Formula & Space group & System & Theory & Remark & Result \\
\hline
MnZnTe$_2$(11-20) surface & R3m, #160 & - & r²SCAN+rVV10 & - & VBM depth below vacuum 5.70 eV \\
Al$_2$CuMg(130) surface & Cmcm, #63 & - & r²SCAN & - & WF 4.08 eV \\
In$_5$Co$_2$Zr$_2$Hf$_2$ & P2/m, #10 & - & r²SCAN & - & ρ 9.26 g cm⁻³; formation energy ΔE$_{cp}$ relative to the most competing phases 1 meV per atom; cohesive energy (E$_{coh}$) 4.52 eV atom⁻¹; density of states at the Fermi energy 0.31 per eV per atom \\
AlIn$_2$Hf$_2$C$_4$ & P6$_3$/mmc, #194 & - & r²SCAN & - & ΔE$_f$ -0.06 eV atom⁻¹ \\
PtSO$_4$(110) surface & C2/c, #15 & - & r²SCAN & - & surface energy per unit area 0.29 J m⁻² \\
FeMnB$_2$ & Amm2, #38 & - & r²SCAN & - & lowest E$_f$ (antisite pair) 0.12 eV \\
ThPb & I41/amd & (001) surface & r²SCAN & on (001), next to Th & r2SCAN activation energy for dissociation of adsorbed NH$_3$ 1.01 eV; r2SCAN NH$_3$(g) dissociative chemisorption barrier 0.06 eV; r2SCAN final-state (FS) energy of NH$_3$ split into neighbouring adsorbates -1.58 eV; transition-state (TS) energy for NH$_3$ splitting at the r2SCAN level 0.056 eV \\
Mo$_2$Ba$_3$O$_9$ & Cm, #8 & - & HSE06 & - & V/N 14.6 Å³/atom \\